Calculated properties

[transition-state theory on rev-vdW-DF2//r2SCAN+rVV10] pristine NiAl(110), reaction [C4H9S]* + Ru(EtCp)2 → EtCp* + [C4H9S]Ru(EtCp) (Ru(EtCp)2 = bis(ethylcyclopentadienyl)ruthenium) at a full inhibitor layer of butanethiol (bound by BuSH → C4H9S* + ½ H2; 6.5 per nm²), in-plane cell area 0.92 nm², pressure of the gas 10 Pa (remark: not checked against measurements; a surface atom is drawn up, over an unknown barrier; an inhibitor lifts off the surface, over an unknown barrier; crowded by its periodic images; from a constrained structure, not a true saddle; the final products' energy is unknown; with estimated vibrations): log10(r_net / s⁻¹) per site at 150 °C, competing reactions neglected = -48.1, log10(r_net / s⁻¹) per site at 250 °C, competing reactions neglected = -39.0, log10(r_net / s⁻¹) per site at 350 °C, competing reactions neglected = -32.8
[transition-state theory on optB88-vdW//r2SCAN+rVV10] pristine TiN(100), reaction [C4H9S]* + ZrCl4 → Cl* + [C4H9S]ZrCl3 at a full inhibitor layer of butanethiol (bound by BuSH → C4H9S* + ½ H2; 5.6 per nm²), in-plane cell area 1.78 nm², pressure of the gas 10 Pa (remark: not checked against measurements; from a constrained structure, not a true saddle; in the adsorbed product the ligand only bridges to the surface; other bonds change too; the reference layer relaxed to a lower form; the top may be a constrained point on the way into the layer; with estimated vibrations): log10(r_net / s⁻¹) per site at 150 °C, competing reactions neglected = -30.5, log10(r_net / s⁻¹) per site at 250 °C, competing reactions neglected = -24.9, log10(r_net / s⁻¹) per site at 350 °C, competing reactions neglected = -21.1
[transition-state theory on r2SCAN+rVV10] OH-terminated amorphous SiO2 (4.1 OH nm⁻²), reaction RuCpEt(CO)2 → Ru(C5H5)Et(CO)* + CO (RuCpEt(CO)2 = dicarbonyl(cyclopentadienyl)(ethyl)ruthenium) at a full inhibitor layer of acetic acid (bound by AcOH + OH* → C2H3O2* + H2O; 3.4 per nm²), in-plane cell area 1.45 nm², pressure of the gas 10 Pa (remark: not checked against measurements; an unconfirmed saddle; one patch of a glass that a learned potential made; the separated products may be too high; the slab has a lower form; with estimated vibrations): log10(r_net / s⁻¹) per site at 150 °C, competing reactions neglected = -21.6, log10(r_net / s⁻¹) per site at 250 °C, competing reactions neglected = -17.7, log10(r_net / s⁻¹) per site at 350 °C, competing reactions neglected = -15.0
[transition-state theory on optB88-vdW//r2SCAN+rVV10] clean Ir(111) surface, reaction Ru(EtCp)2 → C14H17Ru* + H* (by C-H scission; Ru(EtCp)2 = bis(ethylcyclopentadienyl)ruthenium), in-plane cell area 1.02 nm², pressure of the gas 10 Pa (remark: r2SCAN+rVV10 missed its lab check on sticking probabilities; a higher saddle may lie on the way; assumes that the H is carried off; crowded by its periodic images; the adsorbed molecule has a nearly broken bond; with estimated vibrations): log10(r_net / s⁻¹) per site at 150 °C, competing reactions neglected = 2.7, log10(r_net / s⁻¹) per site at 250 °C, competing reactions neglected = 4.0, log10(r_net / s⁻¹) per site at 350 °C, competing reactions neglected = 4.1, log10(r_net / s⁻¹) per site at 450 °C, competing reactions neglected = 4.1
[transition-state theory on ωB97M-V//r2SCAN+rVV10] amorphous TiO2 with 4.1 OH per nm², carrying the product of O-H* + Mo(NtBu)2(NMe2)2 → O-Mo(NtBu)2(NMe2)* + HNMe2, reaction Mo(NtBu)2(NMe2)* + H2 → MoH(NtBu)(NHtBu)(NMe2)* (with further changes of bonds), 1.46 nm² cell, gas at 10 Pa (remark: not checked against measurements; one patch of a glass that a learned potential made; other bonds change too; the precursor's own reaction is doubtful; the product can fall back, so it assumes a further step that takes 1 s; with estimated vibrations): log10(r_net / s⁻¹) per site at 150 °C, competing reactions neglected = -2.3, log10(r_net / s⁻¹) per site at 250 °C, competing reactions neglected = -1.4, log10(r_net / s⁻¹) per site at 350 °C, competing reactions neglected = -1.8, log10(r_net / s⁻¹) per site at 450 °C, competing reactions neglected = -3.2
[transition-state theory on rev-vdW-DF2//r2SCAN+rVV10] clean Cu(111) surface, reaction HfCp(OMe)3 → Hf(C5H5)(OMe)2* + OMe* (HfCp(OMe)3 = (cyclopentadienyl)trimethoxohafnium) at a full inhibitor layer of acetic acid (bound by AcOH → C2H3O2* + ½ H2; 6.7 per nm²), less one molecule per cell,, in-plane cell area 1.48 nm², pressure of the gas 10 Pa (remark: not checked against measurements; the inhibitors move aside, over an unknown barrier; the product can fall back, so it assumes a further step that takes 1 s; with estimated vibrations): log10(r_net / s⁻¹) per site at 150 °C, competing reactions neglected = -11.4, log10(r_net / s⁻¹) per site at 250 °C, competing reactions neglected = -11.8, log10(r_net / s⁻¹) per site at 350 °C, competing reactions neglected = -12.5
[transition-state theory on rev-vdW-DF2//r2SCAN+rVV10] amorphous HfO2 with 6.7 OH per nm², reaction O-[C3H9Si]* + ZrCp(NMe2)3 → O-Zr(C5H5)(NMe2)2* + [C3H9Si]NMe2 (ZrCp(NMe2)3 = (cyclopentadienyl)tris(dimethylamido)zirconium) at a full inhibitor layer of (dimethylamino)trimethylsilane (bound by SiMe3(NMe2) + H* → SiC3H9* + C2H7N; 2.5 per nm²), less one molecule per cell,, 1.19 nm² cell, gas at 10 Pa (remark: not checked against measurements; from a constrained structure, not a true saddle; one patch of a glass that a learned potential made; with estimated vibrations): log10(r_net / s⁻¹) per site at 150 °C, competing reactions neglected = -17.3, log10(r_net / s⁻¹) per site at 250 °C, competing reactions neglected = -15.1, log10(r_net / s⁻¹) per site at 350 °C, competing reactions neglected = -13.7
[transition-state theory on rev-vdW-DF2//r2SCAN+rVV10] Si0.5Ge0.5(100)-(2×1):H (1 H per dimer atom), reaction MoO2Cl2 → MoO2Cl2* (in which the surface's Ge-Si bond parts), in-plane cell area 1.22 nm², pressure of the gas 10 Pa (remark: this method missed its lab check on sticking probabilities; a spin crossing wasn't calculated; a structure isn't fully relaxed; one random arrangement of the alloy; the product can fall back, so it assumes a further step that takes 1 s; with estimated vibrations): log10(r_net / s⁻¹) per site at 150 °C, competing reactions neglected = -6.9, log10(r_net / s⁻¹) per site at 250 °C, competing reactions neglected = -5.7, log10(r_net / s⁻¹) per site at 350 °C, competing reactions neglected = -6.0, log10(r_net / s⁻¹) per site at 450 °C, competing reactions neglected = -6.9
[transition-state theory on HSE06-D3(BJ)//r2SCAN+rVV10] hydroxylated monoclinic ZrO2(-111) with 4.5 bridging OH nm⁻², reaction O-H* + Ru(EtCp)(NC4H4) → O-Ru(NC4H4)* + EtCpH (Ru(EtCp)(NC4H4) = (ethylcyclopentadienyl)(pyrrolyl)ruthenium), in-plane cell area 1.33 nm², pressure of the gas 10 Pa (remark: r2SCAN+rVV10 missed its lab check on sticking probabilities; a higher saddle may lie on the way; an upper limit): log10(r_net / s⁻¹) per site at 150 °C, competing reactions neglected = -14.0, log10(r_net / s⁻¹) per site at 250 °C, competing reactions neglected = -7.8, log10(r_net / s⁻¹) per site at 350 °C, competing reactions neglected = -4.5, log10(r_net / s⁻¹) per site at 450 °C, competing reactions neglected = -3.8
[transition-state theory on r2SCAN+rVV10] bare CoSi2(111) slab with a Si-Co-Si top trilayer, reaction aniline → C6H6N* + H* (by C-H scission), in-plane cell area 1.10 nm², pressure of the gas 10 Pa (remark: this method missed its lab check on sticking probabilities; assumes that the H is carried off): log10(r_net / s⁻¹) per site at 150 °C, competing reactions neglected = 4.0, log10(r_net / s⁻¹) per site at 250 °C, competing reactions neglected = 3.5, log10(r_net / s⁻¹) per site at 350 °C, competing reactions neglected = 2.8, log10(r_net / s⁻¹) per site at 450 °C, competing reactions neglected = 2.2
[transition-state theory on optB88-vdW//r2SCAN+rVV10] bare W(110), reaction [C3H2N2]H* + Hf(NMe2)4 → [C3H2N2]Hf(NMe2)3* + HNMe2 (Hf(NMe2)4 = tetrakis(dimethylamido)hafnium) at a full inhibitor layer of imidazole (bound by imidazole → C3H3N2* + ½ H2; 6.1 per nm²), less one molecule per cell,, 1.48 nm² cell, gas at 10 Pa (remark: not checked against measurements; with estimated vibrations): log10(r_net / s⁻¹) per site at 150 °C, competing reactions neglected = -7.4, log10(r_net / s⁻¹) per site at 250 °C, competing reactions neglected = -7.2, log10(r_net / s⁻¹) per site at 350 °C, competing reactions neglected = -7.1
[transition-state theory on rev-vdW-DF2//r2SCAN+rVV10] clean Ru(0001) surface, reaction CCTBA → C12H9Co2O6* + H* (by C-H scission; CCTBA = dicobalt hexacarbonyl tert-butylacetylene) at a full inhibitor layer of (dimethylamino)trimethylsilane (bound by SiMe3(NMe2) → SiC5H14N* + ½ H2; 1.9 per nm²), less one molecule per cell,, in-plane cell area 1.57 nm², pressure of the gas 10 Pa (remark: not checked against measurements; an unconfirmed saddle; with estimated vibrations): log10(r_net / s⁻¹) per site at 150 °C, competing reactions neglected = 4.1, log10(r_net / s⁻¹) per site at 250 °C, competing reactions neglected = 4.1, log10(r_net / s⁻¹) per site at 350 °C, competing reactions neglected = 4.0
[transition-state theory on HSE06-D3(BJ)//r2SCAN+rVV10] a-Ta2O5 with chemisorbed Mo(NtBu)2(NMe2) (OH: 4.7 nm⁻², bound through O, formed from Mo(NtBu)2(NMe2)2 + O-H* with HNMe2 released), reaction Mo(NtBu)2(NMe2)* + H2 → MoH(NtBu)2* + HNMe2, in-plane cell area 1.27 nm², pressure of the gas 10 Pa (remark: not checked against measurements; one patch of a glass that a learned potential made; the reference surface relaxed to a lower form; the slab has a lower form): log10(r_net / s⁻¹) per site at 150 °C, competing reactions neglected = -10.3, log10(r_net / s⁻¹) per site at 250 °C, competing reactions neglected = -7.9, log10(r_net / s⁻¹) per site at 350 °C, competing reactions neglected = -6.2, log10(r_net / s⁻¹) per site at 450 °C, competing reactions neglected = -5.0
[transition-state theory on optB88-vdW//r2SCAN+rVV10] wurtzite-type CoO(0001) surface with a bridging OH coverage of 5.7 nm⁻² (model of the native oxide of Co), reaction HfCl4 → HfCl3* + Cl* at a full inhibitor layer of 3-hexyne (bound by hexyne + H* → C6H11*; 2.8 per nm²), in-plane cell area 1.40 nm², pressure of the gas 10 Pa (remark: not checked against measurements; from a constrained structure, not a true saddle; in the adsorbed product the ligand only bridges to the surface; the product can fall back, so it assumes a further step that takes 1 s; the top may be a constrained point on the way into the layer; the top of the way in, as none of the reaction's own was located; this method nearly closes the oxide's gap; with estimated vibrations): log10(r_net / s⁻¹) per site at 150 °C, competing reactions neglected = -6.3, log10(r_net / s⁻¹) per site at 250 °C, competing reactions neglected = -7.6, log10(r_net / s⁻¹) per site at 350 °C, competing reactions neglected = -8.4
[transition-state theory on HSE06-D3(BJ)//r2SCAN+rVV10] amorphous Al2O3 surface with 7.2 F atoms per nm², reaction MoCl5 → MoCl4* + Cl*, in-plane cell area 1.11 nm², pressure of the gas 10 Pa (remark: r2SCAN+rVV10 missed its lab check on sticking probabilities; includes a rearrangement of the surface; one patch of a glass that a learned potential made; the adsorbed molecule has a nearly broken bond; the product can fall back, so it assumes a further step that takes 1 s; the saddle may be that of another motion; the slab has a lower form; with estimated vibrations): log10(r_net / s⁻¹) per site at 150 °C, competing reactions neglected = -6.5, log10(r_net / s⁻¹) per site at 250 °C, competing reactions neglected = -5.4, log10(r_net / s⁻¹) per site at 350 °C, competing reactions neglected = -5.0, log10(r_net / s⁻¹) per site at 450 °C, competing reactions neglected = -6.1
[transition-state theory on r2SCAN+rVV10] clean Mo(110) surface, reaction [C3H4F3S]* + MoCl5 → Cl* + [C3H4F3S]MoCl4 at a full inhibitor layer of CF3C2H4SH (bound by CF3C2H4SH → C3H4SF3* + ½ H2; 5.9 per nm²), in-plane cell area 1.54 nm², pressure of the gas 10 Pa (remark: not checked against measurements; a structure isn't fully relaxed; from a constrained structure, not a true saddle; the final products' energy is unknown; the top may be a constrained point on the way into the layer; with estimated vibrations): log10(r_net / s⁻¹) per site at 250 °C, competing reactions neglected = -40.4, log10(r_net / s⁻¹) per site at 400 °C, competing reactions neglected = -31.6, log10(r_net / s⁻¹) per site at 550 °C, competing reactions neglected = -25.9
[transition-state theory on rev-vdW-DF2//r2SCAN+rVV10] disordered RuO2 adlayer on Ru(0001) with surface OH coverage of 3.8 per nm² (model of native RuOx on Ru), reaction O-H* + Ru(EtCp)2 → O-Ru(EtCp)* + EtCpH (Ru(EtCp)2 = bis(ethylcyclopentadienyl)ruthenium) at a full inhibitor layer of acetic acid (bound by AcOH + OH* → C2H3O2* + H2O; 3.8 per nm²), less one molecule per cell,, in-plane cell area 1.57 nm², pressure of the gas 10 Pa (remark: not checked against measurements; its electronic state is in doubt; one patch of a glass that a learned potential made; the reference layer relaxed to a lower form; with estimated vibrations): log10(r_net / s⁻¹) per site at 150 °C, competing reactions neglected = -17.6, log10(r_net / s⁻¹) per site at 250 °C, competing reactions neglected = -14.5, log10(r_net / s⁻¹) per site at 350 °C, competing reactions neglected = -12.5
[transition-state theory on rev-vdW-DF2//r2SCAN+rVV10] pristine NiSi(010) in the Pnma setting, where b is the smallest lattice parameter, reaction MoO2Cl2 → MoOCl2* + O* at a full inhibitor layer of (dimethylamino)trimethylsilane (bound by SiMe3(NMe2) → SiC5H14N* + ½ H2; 0.9 per nm²), in-plane cell area 1.13 nm², pressure of the gas 10 Pa (remark: not checked against measurements; from a constrained structure, not a true saddle; the product can fall back, so it assumes a further step that takes 1 s; the slab has a lower form; with estimated vibrations): log10(r_net / s⁻¹) per site at 250 °C, competing reactions neglected = 3.0, log10(r_net / s⁻¹) per site at 400 °C, competing reactions neglected = 2.3, log10(r_net / s⁻¹) per site at 550 °C, competing reactions neglected = 1.0
[transition-state theory on rev-vdW-DF2//r2SCAN+rVV10] β-Si3N4(0001) with 6.0 Si-H and 6.0 NH per nm², reaction Ru(tmm)(CO)3 → Ru(tmm)(CO)2* + CO (Ru(tmm)(CO)3 = tricarbonyl(trimethylenemethane)ruthenium), 1.50 nm² cell, gas at 10 Pa (remark: this method missed its lab check on sticking probabilities; from a constrained structure, not a true saddle; with estimated vibrations): log10(r_net / s⁻¹) per site at 150 °C, competing reactions neglected = -16.6, log10(r_net / s⁻¹) per site at 250 °C, competing reactions neglected = -13.8, log10(r_net / s⁻¹) per site at 350 °C, competing reactions neglected = -11.8, log10(r_net / s⁻¹) per site at 450 °C, competing reactions neglected = -10.3
[transition-state theory on optB88-vdW//r2SCAN+rVV10] clean Co(0001) surface, reaction Ru(tmm)(CO)3 → Ru(tmm)(CO)2* + CO* (Ru(tmm)(CO)3 = tricarbonyl(trimethylenemethane)ruthenium) at a full inhibitor layer of 3-hexyne (bound by hexyne → C6H9* + ½ H2; 3.4 per nm²), in-plane cell area 1.47 nm², pressure of the gas 10 Pa (remark: not checked against measurements; from a constrained structure, not a true saddle; the top is only an upper limit; the top may be a constrained point on the way into the layer; with estimated vibrations): log10(r_net / s⁻¹) per site at 150 °C, competing reactions neglected = -21.9, log10(r_net / s⁻¹) per site at 250 °C, competing reactions neglected = -18.0, log10(r_net / s⁻¹) per site at 350 °C, competing reactions neglected = -15.3
[transition-state theory on r2SCAN+rVV10] clean Rh(111) surface, reaction [C4H9S]* + Ru(EtCp)2 → EtCp* + [C4H9S]Ru(EtCp) (Ru(EtCp)2 = bis(ethylcyclopentadienyl)ruthenium) at a full inhibitor layer of butanethiol (bound by BuSH → C4H9S* + ½ H2; 7.0 per nm²), less one molecule per cell,, in-plane cell area 0.99 nm², pressure of the gas 10 Pa (remark: not checked against measurements; an inhibitor lifts off the surface, over an unknown barrier; from a constrained structure, not a true saddle; r2SCAN+rVV10's magnetism here may be an artefact; the final products' energy is unknown; the reference layer relaxed to a lower form; with estimated vibrations): log10(r_net / s⁻¹) per site at 150 °C, competing reactions neglected = -76.6, log10(r_net / s⁻¹) per site at 250 °C, competing reactions neglected = -62.2, log10(r_net / s⁻¹) per site at 350 °C, competing reactions neglected = -52.4
[transition-state theory on optB88-vdW//r2SCAN+rVV10] Mo native oxide, modeled as a-MoO3 with 4.1 OH/nm², reaction [C4H9S]* + Ru(tmm)(CO)3 → [C4H9S]Ru(tmm)(CO)2* + CO (Ru(tmm)(CO)3 = tricarbonyl(trimethylenemethane)ruthenium) at a full inhibitor layer of butanethiol (bound by BuSH + OH* → C4H9S* + H2O; 4.1 per nm²), less one molecule per cell,, in-plane cell area 1.46 nm², pressure of the gas 10 Pa (remark: not checked against measurements; from a constrained structure, not a true saddle; one patch of a glass that a learned potential made; with estimated vibrations): log10(r_net / s⁻¹) per site at 150 °C, competing reactions neglected = -11.6, log10(r_net / s⁻¹) per site at 250 °C, competing reactions neglected = -9.5, log10(r_net / s⁻¹) per site at 350 °C, competing reactions neglected = -8.0
[transition-state theory on rev-vdW-DF2//r2SCAN+rVV10] bare C54-TiSi2(001), reaction Hf(NMe2)4 → C8H23HfN4* + H* (by C-H scission; Hf(NMe2)4 = tetrakis(dimethylamido)hafnium) at a full inhibitor layer of butylphosphonic acid (bound by BuPO3H2 → PC4H10O3* + H*; 3.8 per nm²), 1.57 nm² cell, gas at 10 Pa (remark: not checked against measurements; an unconfirmed saddle; assumes that the H is carried off; the slab has a lower form; with estimated vibrations): log10(r_net / s⁻¹) per site at 150 °C, competing reactions neglected = -18.6, log10(r_net / s⁻¹) per site at 250 °C, competing reactions neglected = -16.5, log10(r_net / s⁻¹) per site at 350 °C, competing reactions neglected = -15.0